{"compound": "Hf2Si", "space_group": "I4/mcm", "method": "SevenNet-0 (machine-learned potential)", "mean atomic volume [Å^3/atom]": 19}